Computed values

crystal  symmetry  method  calculated Eg^dir [eV]  calculated band gap with SOC [eV]
hexagonal CaLa₄Si₃O₁₃  P6₃  hybrid DFT (HSE06)  6.49  6.49